First-principles data

a regular O atom (as a self-trapping site) near the interface of amorphous Al2O3 on amorphous InGaZn4O7, 5.6 Å into the amorphous InGaZn4O7 from interface 1, at a site bonded to 1 In + 2 Zn by HSE06 (remark: one site in one model; the glass itself may hold the carrier; this method missed its lab check) → vertical charge transition level above the VBM of amorphous InGaZn₄O₇ (charge +1 → 0) 0.85 eV, E_rel (q: +1 → 0, after the vertical transition) 0.67 eV, mass-weighted structural difference between the equilibrium geometries in charge states +1 and 0 2.9 amu^½ Å
N_O defect near the interface between amorphous HfO₂ and the amorphous InGaZn₄O₇ beneath it, within a-HfO₂, 1.7 Å beyond interface 2, first shell of 3 Hf by HSE06 (remark: one site in one model; a metastable level; includes a wider rearrangement of the stack; not converged with the cell's size; this method missed its lab check; includes rebonding) → vertical charge transition level above the VBM of amorphous InGaZn₄O₇ (charge +4 → +5) 0.57 eV, E_rel (q: +4 → +5, after the vertical transition) 1.71 eV, mass-weighted structural difference between the equilibrium geometries in charge states +5 and +4 6.9 amu^½ Å